Calculated properties

According to r²SCAN, TiNb3Al4 in Pm has an average nearest-neighbor distance around Ti (CN = 12) of 2.871 angstrom and an average nearest-neighbor distance around Nb (CN = 12) of 2.876 angstrom.